Computed values

We ran r²SCAN on trigonal Ta3W4Mo2 (P-3m1) and found that its field gradient Vzz (Mo) is 0.77 ×10²¹ V/m², its field gradient's asymmetry (Mo) is 0.00, its quadrupole coupling size (Mo) is 0.407 MHz and its highest NQR line (Mo) is 0.122 MHz.
We ran r²SCAN on tetragonal Sc2Ir5GaB2 (P4/mbm) and found that its field gradient Vzz (Sc) is 1.31 ×10²¹ V/m², its field gradient's asymmetry (Sc) is 0.81, its quadrupole coupling size (Sc) is 6.99 MHz, its highest NQR line (Sc) is 1.39 MHz, its field gradient Vzz (Ga) is 4.79 ×10²¹ V/m² and its field gradient's asymmetry (Ga) is 0.00.
We ran r2SCAN+rVV10 on monoclinic Ba2SiTe2Se2 (P2_1/m) and found that its field gradient Vzz (Si) is 0.78 ×10²¹ V/m², its field gradient's asymmetry (Si) is 0.79, its field gradient Vzz (Se) is 24.8 ×10²¹ V/m² and its field gradient's asymmetry (Se) is 0.04.
We ran r²SCAN on tetragonal Mg2Pd9Ag (P4/mmm) and found that its field gradient Vzz (Mg) is -0.04 ×10²¹ V/m², its field gradient's asymmetry (Mg) is 0.00, its quadrupole coupling size (Mg) is 0.214 MHz and its highest NQR line (Mg) is 0.064 MHz.
We ran r²SCAN on trigonal SrScNpO6 (P-31c) and found that its field gradient Vzz (Sr) is -0.72 ×10²¹ V/m², its field gradient's asymmetry (Sr) is 0.00, its quadrupole coupling size (Sr) is 5.32 MHz, its highest NQR line (Sr) is 0.887 MHz, its field gradient Vzz (Sc) is 1.96 ×10²¹ V/m² and its field gradient's asymmetry (Sc) is 0.00.
We ran r²SCAN on AlGe (Cmc21) and found that its field gradient Vzz (Al) is 2.32 ×10²¹ V/m², its field gradient's asymmetry (Al) is 0.30, its quadrupole coupling size (Al) is 8.21 MHz, its highest NQR line (Al) is 2.42 MHz, its field gradient Vzz (Ge) is 17.5 ×10²¹ V/m² and its field gradient's asymmetry (Ge) is 0.46.
When Y2NbPt4Ge3 (P-4m2) is calculated with r²SCAN, the field gradient Vzz (Y) is -3.33 ×10²¹ V/m², the field gradient's asymmetry (Y) is 0.17, the field gradient Vzz (Nb) is -4.19 ×10²¹ V/m², the field gradient's asymmetry (Nb) is 0.00, the quadrupole coupling size (Nb) is 32.4 MHz and the highest NQR line (Nb) is 5.40 MHz.
When Ca(NH2)2 (P21/c) is calculated with r²SCAN, the field gradient Vzz (Ca) is -1.60 ×10²¹ V/m², the field gradient's asymmetry (Ca) is 0.08, the quadrupole coupling size (Ca) is 1.58 MHz and the highest NQR line (Ca) is 0.339 MHz.
When R-Nb2O5 (C2/m) is calculated with r²SCAN, the field gradient Vzz (Nb) is -8.11 ×10²¹ V/m², the field gradient's asymmetry (Nb) is 0.24, the quadrupole coupling size (Nb) is 62.8 MHz and the highest NQR line (Nb) is 10.4 MHz.
We ran r²SCAN on monoclinic SrCa8Ag2 (C2/m) and found that its field gradient Vzz (Sr) is 2.14 ×10²¹ V/m², its field gradient's asymmetry (Sr) is 0.43, its quadrupole coupling size (Sr) is 15.8 MHz, its highest NQR line (Sr) is 2.59 MHz, its field gradient Vzz (Ag) is 3.37 ×10²¹ V/m² and its field gradient's asymmetry (Ag) is 0.99.
When rhombohedral Rb2Pb(SeO3)2 (R-3m) is calculated with r²SCAN, the field gradient Vzz (Rb) is 1.14 ×10²¹ V/m², the field gradient's asymmetry (Rb) is 0.00, the quadrupole coupling size (Rb) is 3.69 MHz, the highest NQR line (Rb) is 1.85 MHz, the field gradient Vzz (Pb) is -3.93 ×10²¹ V/m² and the field gradient's asymmetry (Pb) is 0.00.
We ran r2SCAN+rVV10 on monoclinic K2BaThSe4 (P2/m) and found that its field gradient Vzz (Ba) is 7.05 ×10²¹ V/m², its field gradient's asymmetry (Ba) is 0.87, its quadrupole coupling size (Ba) is 40.2 MHz, its highest NQR line (Ba) is 22.5 MHz, its field gradient Vzz (Th) is -18.6 ×10²¹ V/m² and its field gradient's asymmetry (Th) is 0.97.
When NiHCl4 (P-1) is calculated with r2SCAN+U+rVV10, the field gradient Vzz (Ni) is -4.12 ×10²¹ V/m², the field gradient's asymmetry (Ni) is 0.15, the quadrupole coupling size (Ni) is 16.1 MHz, the highest NQR line (Ni) is 8.10 MHz, the field gradient Vzz (H) is 2.30 ×10²¹ V/m² and the field gradient's asymmetry (H) is 0.04.
When gittinsite (CaZrSi2O7) is calculated with r²SCAN, the field gradient Vzz (Ca) is 5.55 ×10²¹ V/m², the field gradient's asymmetry (Ca) is 0.45, the quadrupole coupling size (Ca) is 5.48 MHz, the highest NQR line (Ca) is 1.15 MHz, the field gradient Vzz (Zr) is 6.27 ×10²¹ V/m² and the field gradient's asymmetry (Zr) is 0.94.
We ran r2SCAN+rVV10 on trigonal SbSeF (P3m1) and found that its field gradient Vzz (F) is -4.20 ×10²¹ V/m² and its field gradient's asymmetry (F) is 0.00.
When Mg3As2 (R-3c) is calculated with r²SCAN, the field gradient Vzz (Mg) is 1.62 ×10²¹ V/m², the field gradient's asymmetry (Mg) is 0.12, the quadrupole coupling size (Mg) is 7.81 MHz, the highest NQR line (Mg) is 2.33 MHz, the field gradient Vzz (As) is -1.01 ×10²¹ V/m² and the field gradient's asymmetry (As) is 0.00.
When orthorhombic BaZn2Al4 (Cmmm) is calculated with r²SCAN, the field gradient Vzz (Ba) is 1.23 ×10²¹ V/m², the field gradient's asymmetry (Ba) is 0.37, the quadrupole coupling size (Ba) is 7.05 MHz and the highest NQR line (Ba) is 3.60 MHz.
When tetragonal Ti5NiSb2 (I4/mcm) is calculated with r²SCAN, the field gradient Vzz (Ni) is 2.17 ×10²¹ V/m², the field gradient's asymmetry (Ni) is 0.00, the quadrupole coupling size (Ni) is 8.51 MHz, the highest NQR line (Ni) is 4.25 MHz, the field gradient Vzz (Sb) is 12.7 ×10²¹ V/m² and the field gradient's asymmetry (Sb) is 0.82.
We ran r²SCAN on monoclinic Bi2CuSbO6 (P2_1/c) and found that its field gradient Vzz (Bi) is 6.76 ×10²¹ V/m², its field gradient's asymmetry (Bi) is 0.69, its quadrupole coupling size (Bi) is 68.9 MHz, its highest NQR line (Bi) is 11.0 MHz, its field gradient Vzz (Cu) is -8.41 ×10²¹ V/m² and its field gradient's asymmetry (Cu) is 0.96.
We ran r²SCAN on tetragonal Ir3Zn (I4/mmm) and found that its field gradient Vzz (Zn) is 0.42 ×10²¹ V/m², its field gradient's asymmetry (Zn) is 0.00, its quadrupole coupling size (Zn) is 1.24 MHz and its highest NQR line (Zn) is 0.371 MHz.
We ran r²SCAN on tetragonal ScHfCuZn (P4mm) and found that its field gradient Vzz (Zn) is -0.29 ×10²¹ V/m², its field gradient's asymmetry (Zn) is 0.00, its quadrupole coupling size (Zn) is 0.842 MHz and its highest NQR line (Zn) is 0.253 MHz.
We ran r²SCAN on cubic Mn2Rh6B (Fm-3m) and found that its field gradient Vzz (B) is 0.05 ×10²¹ V/m², its field gradient's asymmetry (B) is 0.00, its quadrupole coupling size (B) is 0.046 MHz and its highest NQR line (B) is 0.023 MHz.
We ran r²SCAN on CaSc2Pd3 (P4/mmm) and found that its field gradient Vzz (Ca) is -2.29 ×10²¹ V/m², its field gradient's asymmetry (Ca) is 0.00, its quadrupole coupling size (Ca) is 2.26 MHz, its highest NQR line (Ca) is 0.483 MHz, its field gradient Vzz (Sc) is 0.80 ×10²¹ V/m² and its field gradient's asymmetry (Sc) is 0.00.
We ran r²SCAN on monoclinic LaRuZn11 (C2/m) and found that its field gradient Vzz (La) is -13.3 ×10²¹ V/m², its field gradient's asymmetry (La) is 0.71, its quadrupole coupling size (La) is 66.3 MHz, its highest NQR line (La) is 13.4 MHz, its field gradient Vzz (Ru) is 2.12 ×10²¹ V/m² and its field gradient's asymmetry (Ru) is 0.12.